First-principles data

Q: What does r2SCAN give for an O atom (bonded to 3 Ga; 2.87 Å from the defect) at an O vacancy holding two H (charge 0; as two H on metals; the missing O was bonded to 3 Ga; nearest metals Ga at 1.7 Å, Ga at 2.1 Å, Ga at 2.9 Å, Ga at 3.2 Å and Ga at 3.5 Å) in amorphous Ga2O3 (remark: not checked against measurements; a learned potential made the glass; with the core hole its sign may differ)?
A: The initial-state contribution to the O 1s binding energy shift from the average over O atoms in the defect-free film is 0.42 eV and the defect-induced initial-state shift in the O 1s binding energy of the same atom is 0.07 eV.

Task: estimate the RPBE on rescaled rev-vdW-DF2 geometries result for inward transport of atomic oxygen at the Al3Ta (110) facet terminated by aluminum (1.4 O atoms/nm², from the lowest-energy site within 2.15 Å below the surface to the lowest-energy site at a depth of 2.15–5 Å) (remark: not checked against measurements; not the effective barrier, as the route passes a lower minimum that would trap the atom).
Answer: energy of the saddle point relative to the starting site, without zero-point energy 0.61 eV

Task: estimate the HSE06 on r²SCAN geometries result for Ni interstitial at the Ga-core 90° Shockley partial dislocation in gallium phosphide in F-43m, #216 (Burgers vector 1/6⟨112⟩, line along ⟨110⟩, glide plane (111), core structure: glide set, with the double-period reconstruction, one defect per 15.4 Å of line) (remark: the same calculation in r2SCAN missed its lab check in Si; includes the potential of a charged line, which depends on the cell).
Answer: binding energy to the dislocation (positive = attractive) for a mid-gap Fermi level, charge state +1 at the core and 0 in the bulk 0.89 eV and binding energy to the dislocation in charge state +1 (positive = attractive) 1.31 eV

Q: What does harmonic transition-state theory on r²SCAN+rVV10//rev-vdW-DF2 give for the surface step TiCl4* + SiCl3* → TiCl3* + SiCl4* at the (131) surface of C54-phase TiSi2 with mixed Si/Ti termination (axes a < b < c) (remark: the same calculation in rev-vdW-DF2 missed its lab check on barriers; further bonds break past the saddle)?
A: The log10 of the forward rate constant in s⁻¹ at 200 °C, per site at unit coverages is -3.4, the log10 of the forward rate constant in s⁻¹ at 300 °C, per site at unit coverages is -0.6, the log10 of the forward rate constant in s⁻¹ at 400 °C, per site at unit coverages is 1.4 and the 300 °C reverse rate constant per site at unit coverages, log10(k/s⁻¹) is 10.8.